Computed values

Compound; System; Functional; Remark; a_iso(²⁷Al) [MHz]; ²⁷Al anisotropic hyperfine constant b (A∥ = a + 2b) [MHz]
2H-aluminium nitride; gallium-on-aluminum substitution paired with a titanium-on-aluminum substitution, charge 0, spin 1/2, about C1 symmetry, nucleus: Al with 4 N at 1.86 to 1.90 Å, 3.17 Å from the atom with the most spin; HSE06; the isotropic part lacks core polarization; 14.9; 1.18